Computed values

We ran PW91 on a neutral Si vacancy (site 1 of 4) in Si4Ge3Sn (Pmm2) (32-atom cell, from the pure elements) (remark: doubtful) and found that its E_f is 2.89 eV.

When a neutral Ti vacancy in Ti2CSn MAX phase (P63/mmc) (32-atom cell, from the pure elements) is calculated with DFT (PBE), the E_f is 3.76 eV.

We ran MACE-MPA-0+D3(BJ) (machine-learned potential) on the neutral point defect Cl(N) in alpha-hafnium nitride chloride (24-atom cell, from the pure elements) and found that its E_f is 0.70 eV.

When the neutral point defect In(S) (site 2 of 3) in ordered In₀.₂₅Ga₀.₇₅Se₀.₆₂₅S₀.₃₇₅ (P3m1) (48-atom cell, from the pure elements) is calculated with PET-OMat-S+D3(BJ) (machine-learned potential), the E_f is 2.92 eV.

We ran BLYP on the neutral point defect Si(Ge) in ordered W₀.₅Mo₀.₅Ge₀.₅Si₁.₅ (P4mm) (24-atom cell, from the pure elements) (remark: doubtful: it includes the strain energy of another functional's geometry) and found that its E_f is -0.86 eV.

We ran MACE-MPA-0 (machine-learned potential) on the neutral point defect V(Hf) (site 2 of 2) in ordered Hf₀.₇₅Zr₀.₂₅O₂ (I4̄2m) (24-atom cell, from the pure elements) and found that its E_f is 16.06 eV.

We ran r2SCAN meta-GGA on a neutral Pd-on-Ge antisite (next to 3 Ir, 1 Ni and 5 Pd) in IrPd2NiGe2 (P21/m) (24-atom cell, from the pure elements) (remark: doubtful: it includes the strain energy of another functional's geometry) and found that its E_f is 2.22 eV.

When the neutral point defect Ti(Mo) in Ti₂NbMoN₄ (P3m1) (32-atom cell, from the pure elements) is calculated with PET-MAD-S 1.6 (machine-learned potential), the E_f is -3.01 eV.

We ran MACE-MPA-0+D3(BJ) (machine-learned potential) on the neutral point defect V(Te) (next to 2 Hg and 2 Zn) in ordered Hg₀.₂₅Zn₀.₇₅Se₀.₅Te₀.₅ (Pmm2) (32-atom cell, from the pure elements) and found that its E_f is 1.44 eV.

We ran DFT (PBE) on the neutral point defect Fᵢ in alpha-calcium hydride (24-atom cell, Ca-rich) and found that its E_f is -3.11 eV.

We ran SevenNet-0 (machine-learned potential) on the neutral point defect V(Ga) (site 3 of 3) in ordered In₀.₂₅Ga₀.₇₅N (P3m1) (32-atom cell, from the pure elements) and found that its E_f is 6.67 eV.

When the neutral point defect Pt(Al) in Mo₆PtAl (Pm3̄) (32-atom cell, from the pure elements) is calculated with DFT (PBEsol), the E_f is 0.67 eV.

We ran DFT (PBE) on a neutral Al vacancy in Sc2GaAlO6 (R3) (40-atom cell, from the pure elements) and found that its E_f is 11.34 eV.

When the neutral point defect V(S) in ordered Li₂Se₀.₂₅S₀.₇₅ (Pm3̄m) (48-atom cell, from the pure elements) is calculated with SevenNet-0 (machine-learned potential), the E_f is 3.74 eV.

We ran MS2 on the neutral point defect Si(Al) in LaAlSi (I4₁md) (30-atom cell, from the pure elements) (remark: doubtful: it includes the strain energy of another functional's geometry) and found that its E_f is 0.58 eV.

We ran r2SCAN meta-GGA on a neutral Ca interstitial in CaCd3 (Pm-3m) (32-atom cell, Cd-rich) (remark: doubtful) and found that its E_f is -0.74 eV.

We ran DFT (PBE) on a neutral In vacancy in InAl2GaO6 (R3) (40-atom cell, from the pure elements) and found that its E_f is 7.41 eV.

We ran DFT (PBEsol) on a neutral Ge vacancy (next to 2 Ge and 2 Sn) in Si3Ge2Sn (Imm2) (30-atom cell, from the pure elements) and found that its E_f is 1.25 eV.

We ran DFT-LDA on the neutral point defect V(Sb) (site 1 of 2) in ordered SbAsSe₁.₅Te₁.₅ (Cm) (30-atom cell, from the pure elements) (remark: doubtful: it includes the strain energy of another functional's geometry) and found that its E_f is 1.99 eV.

We ran DFT (PBEsol) on the neutral point defect V(O) (site 1 of 4) in andalusite (Al₂SiO₅) (32-atom cell, from the pure elements) and found that its E_f is 6.02 eV.

When the neutral point defect V(Si) (next to 1 Ge, 4 Si and 5 W) in ordered WGe₀.₇₅Si₁.₂₅ (Amm2) (24-atom cell, from the pure elements) is calculated with BLYP (remark: doubtful: it includes the strain energy of another functional's geometry), the E_f is 0.95 eV.

When the neutral point defect S(Te) (site 1 of 3) in a sheet of ordered Sb₂S₁.₅Te₁.₅ (20-atom cell, from the pure elements) is calculated with DFT (PBE), the E_f is -0.38 eV.

When the neutral point defect V(Al) (site 2 of 2) in GaAl₂N₃ (P3m1) (under +2% of biaxial strain in the (0001) plane ({111} on the underlying cubic axes), 24-atom cell, from the pure elements) is calculated with PET-OMat-S (machine-learned potential), the E_f is 8.68 eV.

We ran MS2 on a neutral Ga interstitial in Ti2GaAs3 (P-6m2) (24-atom cell, from the pure elements) (remark: doubtful: it includes the strain energy of another functional's geometry) and found that its E_f is 0.14 eV.

When a neutral Cu-on-Hg antisite in stannite Cu2HgSiTe4 (I-42m) (32-atom cell, from the pure elements) is calculated with PET-OMAD-S (machine-learned potential), the E_f is 0.27 eV.

When a neutral W vacancy in TiW (Pm-3m) (32-atom cell, Ti-rich) is calculated with r2SCAN meta-GGA, the E_f is 1.86 eV.

We ran SCAN on a neutral Zr interstitial in HfZr3O8 (Pmm2) (24-atom cell, from the pure elements) (remark: doubtful: it includes the strain energy of another functional's geometry) and found that its E_f is 3.21 eV.

When the neutral point defect V(Mg) in MgTe (magnesium telluride) (P6₄22) (24-atom cell, Mg-rich) is calculated with DFT (PBE) (remark: doubtful), the E_f is 3.23 eV.

We ran DFT-LDA on the neutral point defect V(Ge) in IrPdGe (P4/nmm) (24-atom cell, from the pure elements) (remark: doubtful: it includes the strain energy of another functional's geometry) and found that its E_f is 3.80 eV.

When the neutral point defect Sb(As) (site 2 of 4) in Ga₃As₂Sb (P3m1) (36-atom cell, from the pure elements) is calculated with DFT-LDA (remark: doubtful: it includes the strain energy of another functional's geometry), the E_f is 0.10 eV.

When the neutral point defect Si(Ge) (site 3 of 7) in ordered Si₀.₁₂₅Ge₀.₈₇₅ (P3m1) (72-atom cell, Si-rich) is calculated with DFT-LDA (remark: doubtful: it includes the strain energy of another functional's geometry), the E_f is 0.08 eV.

We ran DFT (PBEsol) on the neutral point defect V(N) (next to 4 Sc) in ordered Sc₀.₅Ga₀.₂₅Al₀.₂₅N (P3m1) (32-atom cell, from the pure elements) and found that its E_f is 4.53 eV.